{"formula": "intermetallic Mg3RuAu2", "sg": "P4/mmm", "xc": "HSE", "density of electronic states g(E) within roughly 0.2 eV on either side of the Fermi level [states/eV per atom]": 0.272}
{"formula": "Ag7AuCd2Sb", "sg": "Cm", "xc": "r²SCAN", "⟨dNN⟩ (Cd site, 12-fold coordination) [angstrom]": 2.967}
{"formula": "silver tin antimonide AgSn2Sb", "sg": "P4/mmm", "xc": "BEEF-vdW", "volume [A^3/atom]": 28.5}
{"formula": "intermetallic Cd2LaRh", "sg": "Cmcm", "xc": "optB86b-vdW", "density of electronic states g(E) within roughly 0.2 eV on either side of the Fermi level [states/eV per atom]": 0.544}
{"formula": "Sc2H2FBr3", "sg": "P3m1", "xc": "HSE06+D3", "volume [A^3/atom]": 17.3}
{"formula": "ZnHg3S2Te2", "sg": "P3m1", "xc": "r²SCAN", "volume [A^3/atom]": 29.0}
{"formula": "rubidium potassium lithium phosphide Rb3K2LiP2", "sg": "R-3m", "xc": "GGA-PBEsol", "θD from elastic constants [K]": 182.0}
{"formula": "intermetallic Sc3VRu4", "sg": "R-3m", "case": "+1.5% biaxial strain parallel to (0001)", "xc": "r²SCAN", "lattice parameter along the a axis [angstrom]": 4.511, "lattice constant c [angstrom]": 21.47, "ρ [g cm⁻³]": 7.769, "mean nearest-neighbour (NN) spacing [angstrom]": 2.595, "minimum first-shell coordination distance d_min of Ru [angstrom]": 2.551, "maximum first-shell Ru–neighbour separation r_max [angstrom]": 3.318}
{"formula": "molybdenum tin telluride MoSn3Te8", "sg": "P3m1", "xc": "r2SCAN+rVV10", "remark": "doubtful: it relaxed to a cell whose proportions differ from the given one's by over 8%", "E_form [eV/atom]": -0.07}
{"formula": "beryllium cadmium sulfide Be3CdS4", "sg": "P-43m", "xc": "GGA-PBEsol", "ρ [g cm⁻³]": 3.347, "mean nearest-neighbour (NN) spacing [angstrom]": 2.182, "lattice parameter along the a axis [angstrom]": 5.102, "⟨dNN⟩ (Cd site, 4-fold coordination) [angstrom]": 2.425}
{"formula": "calcium magnesium iron oxide Ca3MgFe2O9", "sg": "P-3m1", "xc": "PBEsol+DMFT", "calculated bandgap [eV]": 1.58}
{"formula": "Ge6SSe3Te2", "sg": "P3m1", "case": "+3% (0001) biaxial strain, out-of-plane dimension fixed", "xc": "r²SCAN", "conduction-band effective mass [m_e]": 0.28}
{"formula": "intermetallic InMnAu2", "sg": "Fm-3m", "xc": "HSE", "magnetic moment [Bohr magnetons per atom]": 1.09}
{"formula": "strontium calcium bismuth oxide SrCaBi4O8", "sg": "Cm", "xc": "r2SCAN+D3(BJ)", "calculated direct band gap [eV]": 3.170}
{"formula": "intermetallic Ta8Nb2Pd", "sg": "C2/m", "case": "-0.8% [010] uniaxial strain", "xc": "r²SCAN", "lattice parameter along the a axis [angstrom]": 16.71, "b [angstrom]": 3.291, "lattice constant c [angstrom]": 7.335, "ρ [g cm⁻³]": 14.84, "mean nearest-neighbour (NN) spacing [angstrom]": 2.835, "minimum first-shell coordination distance d_min of Nb [angstrom]": 2.833}
{"formula": "Y4SnPTe2", "sg": "Imma", "case": "C2/m order with 62% unlike pairs", "xc": "MACE-MPA-0 (machine-learned potential)", "transverse elastic wave velocity in the polycrystal [km/s]": 2.566, "θD from elastic constants [K]": 278.6}